F6SnSrZn in P312; HSE06 hybrid DFT; theoretical direct band gap: 5.07 eV; theoretical fundamental gap including spin–orbit effects: 4.72 eV; theoretical min. direct gap (incl. SOC): 5.04 eV
B2CLaRh2 in I4/mmm; r2SCAN meta-GGA; La-5d N(EF) per eV per La atom: 0.25; La-4f N(EF) per eV per La atom: 0.065; Rh-4d N(EF) per eV per Rh atom: 0.43; B-2p N(EF) per eV per B atom: 0.16; C-2p N(EF) per eV per C atom: 0.33